First-principles data

formula, symmetry, theory, result
olivine Mn2GeS4, -, DFT-r2SCAN, electric field gradient (EFG) Vzz at germanium nuclei -2.14 ×10²¹ V/m²; EFG asymmetry parameter η at the Ge site 0.51; size of the Ge NMR quadrupolar coupling CQ 10.2 MHz; highest NQR transition frequency for Ge 1.66 MHz
NaTcH2Cl8, "C2/m, No. 12", r²SCAN+rVV10, electric field gradient (EFG) Vzz at sodium nuclei -0.39 ×10²¹ V/m²; EFG asymmetry parameter η at the Na site 0.41; size of the Na NMR quadrupolar coupling CQ 0.979 MHz; highest NQR transition frequency for Na 0.503 MHz; electric field gradient (EFG) Vzz at technetium nuclei -5.83 ×10²¹ V/m²; EFG asymmetry parameter η at the Tc site 0.27